DFT results

Within rVV10, LiBiS [P2$_{1}$/m] is found to have an enthalpy of formation of -0.80 eV per atom.
Ba$_{2}$ZrTaO$_{6}$ [Fm$\bar{3}$m] was studied in HSE06, where its enthalpy of formation equals -3.17 eV per atom.
In2GaBSb2As2 [Pmm2] was studied in PBEsol, where its enthalpy of formation equals 0.10 eV per atom.
Within AM05, half-Heusler ZrPdGe [F$\bar{4}$3m] is found to have an enthalpy of formation of -0.81 eV per atom.